GGA-PBEsol gives the (100) Z-phase NbCrN surface (d$_{slab}$ = 7.5 Å) (remark: doubtful: the cells may be in different spin or electronic states, so their differences needn't come from the stated change) a surface energy σ of 3.40 J m⁻².
GGA-PBEsol gives monoclinic Al$_7$InGa$_2$As$_4$Sb$_6$ (space group Pm, no. 6) a formation energy per atom of -0.19 eV atom⁻¹.
GGA-PBE predicts that Te substituting for P in MgCuPI (space group Pmm2) (12.5% Te) (remark: doubtful) has a D(E) averaged from about 0.4 eV below to about 0.4 eV above E$_F$ of 0.332 states/eV per atom.
GGA-PBE predicts that the (100) surface of CdHgSe2 (space group Pmn21) (11.0 Å film) has a calculated bandgap of 0.89 eV.
DFT-LDA predicts that Sb at the Sn position in monoclinic VSnS$_4$ (space group P2/m, no. 10) (on 1 of 4 sublattice sites) (remark: not the ground state; doubtful: it includes the strain energy of another functional's geometry) has an energy of substitution of 0.34 eV.
r²SCAN gives tetragonal silver indium selenide (space group P4/nmm, no. 129) a D(E) averaged from about 0.2 eV below to about 0.2 eV above E$_F$ of 0.286 states/eV per atom.
GGA-PBE predicts that the (11$\bar{2}$0) rhombohedral CoAg surface (space group R$\bar{3}$m, no. 166) (d$_{slab}$ = 8.1 Å) has a mean nearest-neighbour (NN) spacing of 2.506 Å, an extent of the slab's atomic coordinates along the surface normal of 7.123 Å and a minimum interatomic distance of 2.286 Å.
r2SCAN+rVV10 predicts that a sheet of orthorhombic WMoSe$_4$ (space group Pmma, no. 51) (2L) has an electron affinity χ of 3.95 eV.
In the lab, Mg0.5Zn0.5O (alloy) shows a band gap of 4.5 eV (film). GLLB-SC gives the (11$\bar{2}$0) hexagonal MgZnO$_2$ surface (space group P$\bar{6}$m2, no. 187) (d$_{slab}$ = 8.8 Å) a calculated bandgap of 3.23 eV.
GGA-PBEsol gives a neutral missing Si atom in tetragonal silicon carbide (space group I4/mmm, no. 139) ((001)-oriented, in-plane biaxial strain of +2%, supercell size 32 atoms) a D(E) averaged from about 0.4 eV below to about 0.4 eV above E$_F$ of 0.249 states/eV per atom.
r2SCAN+D3(BJ) predicts that a neutral native S interstitial in trigonal TiSnS$_2$Te$_2$ (space group P3m1, no. 156) (supercell size: 24 atoms) has a max. displacement of host atoms of 2.089 Å.
Experimentally, TiO2 (anatase, I41/amd) has a mean surface energy of 0.74 J/m² (anhydrous surface). LDA+U gives the (110) anatase titanium dioxide surface (space group I4$_1$/amd, no. 141) (d$_{slab}$ = 5.3 Å) (remark: doubtful: it includes the strain energy of another functional's geometry) a surface energy σ of 1.56 J m⁻².
As measured, HgS (phase not stated) has an ionisation energy of 5.9 eV (photoelectric threshold). GGA-PBE predicts that the (110) beta-mercury sulfide surface (d$_{slab}$ = 10.4 Å) has an ionisation energy of 5.62 eV.
DFT-LDA gives the (110) chalcopyrite cadmium germanium arsenide surface (space group I$\bar{4}$2d, no. 122) (d$_{slab}$ = 8.4 Å) a surface energy σ of 0.67 J m⁻².
PBE+D3(BJ) predicts that tetragonal CsPbICl$_2$ (space group P4/mmm, no. 123) (remark: doubtful: the cell and its end members may not have kept one structure) has a CsPbCl$_3$–CsPbI$_3$ mixing energy (Pm$\bar{3}$m endmembers as reference) of 15.03 meV/atom.
LAK gives Se substituting for C in Hf4C3N (space group Pm-3m) (1 in 12) (remark: doubtful: it includes the strain energy of another functional's geometry) an energy of substitution of 2.60 eV.
GGA-PBEsol gives the (110) zircon-type yttrium orthovanadate surface (d$_{slab}$ = 10.1 Å) a mean nearest-neighbour (NN) spacing of 1.801 Å, an extent of the slab's atomic coordinates along the surface normal of 9.490 Å and a minimum interatomic distance of 1.699 Å.
GGA-PBE predicts that a (001) film of niobium carbide (ca. 9 Å thick, outermost niobium exchanged for hafnium) has a mean nearest-neighbour (NN) spacing of 2.224 Å, a distance between the outermost atomic planes of 6.876 Å and a distance from a substituted site to the nearest host atom in the film of 2.215 Å.
GGA-PBE predicts that the (100) surface of K2PdAs2 (space group Cmcm) (6.6 Å film) has a calculated bandgap of 0.48 eV.
DFT-LDA gives the (0001) surface of β-Si3N4 (space group P63/m) (4.4 Å film) an ionisation energy of 6.26 eV.
HSE gives trigonal Cd$_3$Hg$_3$S$_3$Te$_2$Se (space group P31m, no. 157) a calculated bandgap of 0.47 eV.
PBE+D3(BJ) gives cubic rubidium hexabromostannate a calculated max. energy gap near E$_F$ of 2.214 eV and a calculated gap between the highest occupied and lowest unoccupied levels of 1.095 eV.
GGA-PBEsol gives the (100) surface of BAl2As2Sb (space group Imm2) (7.8 Å film) an ionisation energy of 5.26 eV.
revPBE gives Y2Re4SiGeC2 (space group Amm2) (remark: doubtful: the cell and its end members may not have kept one structure) an YRe$_2$SiC–YRe$_2$GeC mixing energy (Cmcm endmembers as reference) of -1.882 meV/atom.